Computed values

With r2SCAN ΔSCF on r2SCAN+rVV10 geometries, we obtain for an F atom (bonded to C, and to Zr of the surface) of intact adsorbed hexafluoroacetylacetone (enol) on bare monoclinic ZrO2(-111) (coverage 0.75 per nm²) (remark: not checked against measurements; at best metastable, as a reacted form is lower) a core-level F 1s binding-energy shift (relative to F bonded to C in gaseous Hhfac, 1.35 Å from its heavy neighbour) of -1.66 eV, an initial-state part of the F 1s shift (relative to F bonded to C in gaseous Hhfac, 1.35 Å from its heavy neighbour) of 0.09 eV and a final-state (screening) part of the F 1s shift (relative to F bonded to C in gaseous Hhfac, 1.35 Å from its heavy neighbour) of -1.75 eV. Calculations on an F atom (in CF; bonded to C) of reacted CF2 (split into CF (on Al and N) and F (on Al)) on bare AlN(10-10) (coverage 1.08 per nm²) with HSE06 ΔSCF on r2SCAN+rVV10 geometries (remark: not checked against measurements; other products may be lower) yield a core-level F 1s binding-energy shift (relative to F bonded to C in gaseous CF2) of -4.55 eV. Calculations on an F atom (bonded to C; F-C 1.35 Å; one of 2 alike) of intact adsorbed hexafluorobutadiene on bare TiSi2 (001) substrate (C54 phase) (coverage 0.64 per nm²) with r2SCAN ΔSCF on r2SCAN+rVV10 geometries (remark: not checked against measurements; the thin slab distorts; the surface is metastable, as it has a lower form; at best metastable, as a reacted form is lower) yield a core-level F 1s binding-energy shift (relative to F bonded to C in gaseous C4F6, 1.31 Å from its heavy neighbour, after adding the adsorbate-free surface's work function) of -3.78 eV, an initial-state part of the F 1s shift (relative to F bonded to C in gaseous C4F6, 1.31 Å from its heavy neighbour, after adding the adsorbate-free surface's work function) of -1.26 eV and a final-state (screening) part of the F 1s shift (relative to F bonded to C in gaseous C4F6, 1.31 Å from its heavy neighbour, after adding the adsorbate-free surface's work function) of -2.52 eV. Calculations on an F atom (bonded to W) of intact adsorbed WF6 on hydroxylated α-Al2O3 (0001) facet with bridge-bonded OH at a surface concentration of 15.3/nm² (coverage 0.73 per nm²) with HSE06 ΔSCF on r2SCAN+rVV10 geometries (remark: not checked against measurements; a bond of the surface opens; less sure, as electrons probably drifted into a level that the hole pulls down) yield a core-level F 1s binding-energy shift (relative to F bonded to W in gaseous WF6) of -3.36 eV. Calculations on the fluorine interstitial in alpha-quartz SiO2 (charge -1, atom: F with 1 Si at 1.72 Å, part of the defect) with HSE06 ΔSCF on r2SCAN geometries (remark: such values missed their lab check, which had only other elements) yield a core-level F 1s binding-energy shift (relative to F on O's site at charge +1) of -7.36 eV. With HSE06 ΔSCF on r2SCAN+rVV10 geometries, we obtain for an F atom (bonded to Xe, and to Hf of the surface) of intact adsorbed XeF2 on amorphous HfO2 with 6.7 OH groups/nm² (coverage 0.84 per nm²) (remark: not checked against measurements; one small patch, and a learned potential made the glass; at best metastable, as a reacted form is lower; less sure, as electrons probably drifted into a level that the hole pulls down) a core-level F 1s binding-energy shift (relative to F bonded to Xe in gaseous XeF2) of -0.96 eV. With RPBE ΔSCF on r2SCAN+rVV10 geometries, we obtain for an F atom (bonded to 3 Rh of the surface) of adsorbed atomic F on bare Rh(111) (coverage 1.01 per nm²) (remark: not checked against measurements) a core-level F 1s binding-energy shift (relative to F bonded to H in gaseous HF, after adding the adsorbate-free surface's work function) of -6.57 eV. Calculations on an F atom (bonded to Si of the surface; one of 2 alike) of reacted XeF2 (split into Xe (with no bond to the surface) and 2 × F (on Si)) on bare Si(100), with buckled dimers (p(2×2)) (coverage 0.85 per nm²) with PBEsol ΔSCF on r2SCAN+rVV10 geometries (remark: not checked against measurements; other products may be lower) yield a core-level F 1s binding-energy shift (relative to F bonded to Xe in gaseous XeF2) of -1.09 eV. With r2SCAN ΔSCF on r2SCAN+rVV10 geometries, we obtain for an F atom (bonded to W, and to Si of the surface; F-W 2.25 Å, F-surface Si 1.68 Å) of intact adsorbed WF6 on bare Pnma-NiSi(010) (shortest cell edge along b) (coverage 0.89 per nm²) (remark: not checked against measurements; the thin slab distorts; the surface is metastable, as it has a lower form; partly dissociated, with a bond stretched by over 18%; at best metastable, as a reacted form is lower) a core-level F 1s binding-energy shift (relative to F bonded to W in gaseous WF6, after adding the adsorbate-free surface's work function) of -2.64 eV, an initial-state part of the F 1s shift (relative to F bonded to W in gaseous WF6, after adding the adsorbate-free surface's work function) of -0.32 eV and a final-state (screening) part of the F 1s shift (relative to F bonded to W in gaseous WF6, after adding the adsorbate-free surface's work function) of -2.32 eV. With PBEsol ΔSCF on r2SCAN+rVV10 geometries, we obtain for an F atom (in C2H6FSi; bonded to Si, and to Ru of the surface) of reacted SiMe3F (split into C2H6FSi (on Ru) and CH3 (on Ru)) on bare RuAl(110) (coverage 1.00 per nm²) (remark: not checked against measurements; other products may be lower) a core-level F 1s binding-energy shift (relative to F bonded to Si in gaseous SiMe3F, after adding the adsorbate-free surface's work function) of -1.91 eV. With r2SCAN ΔSCF on r2SCAN+rVV10 geometries, we obtain for an F atom (in C4F4; bonded to C, and to Mo of the surface; one of 2 alike) of reacted hexafluorobutadiene (split into C4F4 (on Mo) and 2 × F (on Mo)) on bare (110)-oriented molybdenum surface (coverage 0.89 per nm²) (remark: not checked against measurements; other products may be lower) a core-level F 1s binding-energy shift (relative to F bonded to C in gaseous C4F6, 1.31 Å from its heavy neighbour, after adding the adsorbate-free surface's work function) of -4.89 eV, an initial-state part of the F 1s shift (relative to F bonded to C in gaseous C4F6, 1.31 Å from its heavy neighbour, after adding the adsorbate-free surface's work function) of -1.21 eV and a final-state (screening) part of the F 1s shift (relative to F bonded to C in gaseous C4F6, 1.31 Å from its heavy neighbour, after adding the adsorbate-free surface's work function) of -3.68 eV. Calculations on an F atom (bonded to 3 Ru of the surface; one of 3 alike) of reacted ClF3 (split into Cl (on Ru) and 3 × F (on Ru)) on bare Ru(0001) (coverage 0.99 per nm²) with r2SCAN ΔSCF on r2SCAN+rVV10 geometries (remark: not checked against measurements; other products may be lower) yield a core-level F 1s binding-energy shift (relative to F bonded to Cl in gaseous ClF3, the mean over its unlike such atoms, after adding the adsorbate-free surface's work function) of -4.94 eV, an initial-state part of the F 1s shift (relative to F bonded to Cl in gaseous ClF3, the mean over its unlike such atoms, after adding the adsorbate-free surface's work function) of -1.44 eV and a final-state (screening) part of the F 1s shift (relative to F bonded to Cl in gaseous ClF3, the mean over its unlike such atoms, after adding the adsorbate-free surface's work function) of -3.50 eV.